First-principles data

Sn2Ge5Si5 in P1 / PET-OMAD-S (machine-learned potential) (remark: without LO-TO splitting) / highest phonon wavenumber at q = 0 (without LO–TO splitting): 440 1/cm
ordered SrHf₀.₅Ti₀.₅O₃ in Amm2, orthorhombic, [100] axis strained uniaxially by -2.4% / MACE-MPA-0 (machine-learned potential) / average volume per atom: 13 Å³ per atom
B2 ScCu in Pm-3m / DFT-PBEsol / average DOS within approximately ±0.2 eV of the Fermi level: 0.675 states/eV per atom / polycrystalline shear modulus in the Voigt-Reuss-Hill approximation: 42.29 GPa / Hill Young's modulus E_H: 110.8 GPa / stiffness matrix element C11: 138.3 GPa / stiffness matrix element C12: 76.85 GPa / stiffness matrix element C44: 52.37 GPa
ordered PtSi₀.₂₅Ge₀.₇₅ in Pm, monoclinic / PET-OMat-S (machine-learned potential) / minimum optical phonon frequency ω_min at the Γ point (imaginary modes negative): 34.81 1/cm